DFT results

GeSn7 [P-43m] by SCAN => density of states within about 0.2 eV of the Fermi energy 0.078 states/eV per atom
SrPb [Cmcm], under uniaxial strain of +1% in the [100] direction by PBE+D3 => density of states within about 0.2 eV of the Fermi energy 0.443 states/eV per atom, average electron speed at the Fermi level 4.453 10⁵ m/s, ΔE vs. the undeformed cell 0.476 meV per atom, axial stress under uniaxial loading (tensile positive) 0.486 GPa
omega-Nb by LDA (VWN) (remark: doubtful: the average over energy may be far from the value at the Fermi level itself, and can even change the other way) => density of states within about 0.2 eV of the Fermi energy 0.918 states/eV per atom
HgSnSTe [P4/mmm] by revPBE => density of states within about 0.2 eV of the Fermi energy 0.248 states/eV per atom, average electron speed at the Fermi level 7.546 10⁵ m/s
Ge2SbGaTe5 [P3m1], -3% biaxial strain in the (0001) plane by DFT (PBE) (remark: doubtful) => density of states within about 0.2 eV of the Fermi energy 0.353 states/eV per atom
WMoRu2Co4 [Amm2], +1% biaxial strain in the (001) plane by WC => density of states within about 0.2 eV of the Fermi energy 0.810 states/eV per atom
CoSnH3 [Cmcm], at 4 GPa by DFT-LDA => density of states within about 0.2 eV of the Fermi energy 0.283 states/eV per atom
RuPtPdNi [Pmmm], +4.5% shear strain between [001] and [010] by DFT-LDA => density of states within about 0.2 eV of the Fermi energy 1.461 states/eV per atom, ΔE vs. the undeformed cell 12.62 meV per atom, shear stress σs 6.825 GPa
Ta2CS [R-3m], (10-10) in-plane biaxial strain of -1.2% by DFT (PBEsol) => density of states within about 0.2 eV of the Fermi energy 0.323 states/eV per atom, average electron speed at the Fermi level 5.826 10⁵ m/s, ΔE vs. the undeformed cell 5.394 meV per atom, direction-averaged in-plane stress σip (positive for tension) -5.432 GPa
CuIn4 [C2/m], pressurized to 3 GPa by DFT (PBEsol) => density of states within about 0.2 eV of the Fermi energy 0.421 states/eV per atom
VMo2N3 [R32] by TPSS => density of states within about 0.2 eV of the Fermi energy 0.546 states/eV per atom
HfTe2 [P-3m1], under uniaxial strain of +1.2% in the [0001] direction by rev-vdW-DF2 => density of states within about 0.2 eV of the Fermi energy 0.243 states/eV per atom, average electron speed at the Fermi level 4.291 10⁵ m/s, ΔE vs. the undeformed cell 0.448 meV per atom, axial stress under uniaxial loading (tensile positive) 0.340 GPa
C11b Cr2Al [I4/mmm] by LAK => density of states within about 0.2 eV of the Fermi energy 0.720 states/eV per atom, average electron speed at the Fermi level 3.268 10⁵ m/s
NbW2 [Fmmm], +1.6% biaxial strain in the (001) plane by DFT (PBE) => density of states within about 0.2 eV of the Fermi energy 0.471 states/eV per atom, average electron speed at the Fermi level 7.485 10⁵ m/s, ΔE vs. the undeformed cell 9.910 meV per atom, direction-averaged in-plane stress σip (positive for tension) 5.821 GPa
Nb3Mo2CN4 [Amm2], (001) in-plane biaxial strain of +1.5% by WC => density of states within about 0.2 eV of the Fermi energy 0.217 states/eV per atom, ΔE vs. the undeformed cell 11.37 meV per atom, direction-averaged in-plane stress σip (positive for tension) 11.20 GPa
CoNi3B2 [Fmm2] by DFT (PBE) => density of states within about 0.2 eV of the Fermi energy 0.703 states/eV per atom, spin polarisation near the Fermi level -15.67 %, highest spin magnetic moment among all atomic sites 0.817 μB
HfMoS4, sheet by DFT (PBE) => density of states within about 0.2 eV of the Fermi energy 0.595 states/eV per atom, spin polarisation near the Fermi level 2.68 %
InB4Sb5 [R3m] by LAK (remark: doubtful) => density of states within about 0.2 eV of the Fermi energy 0.226 states/eV per atom
Li4AgInSn2 [R-3m] by SCAN => density of states within about 0.2 eV of the Fermi energy 0.313 states/eV per atom
SnSi3C2Ge2 [Pm], at 15 GPa by rev-vdW-DF2 => density of states within about 0.2 eV of the Fermi energy 0.215 states/eV per atom
WVSSe3 [P3m1] by r2SCAN meta-GGA => density of states within about 0.2 eV of the Fermi energy 0.079 states/eV per atom, spin polarisation near the Fermi level -50.95 %, highest spin magnetic moment among all atomic sites 1.070 μB
Hf3Nb2C5 [R-3m], pressurized to 2.5 GPa by DFT (PBEsol) => density of states within about 0.2 eV of the Fermi energy 0.289 states/eV per atom
LaZnSbSe [P4/nmm] by DFT-LDA (remark: doubtful) => density of states within about 0.2 eV of the Fermi energy 0.191 states/eV per atom
WReS6 [P4/mmm] by DFT (PBE) => density of states within about 0.2 eV of the Fermi energy 0.766 states/eV per atom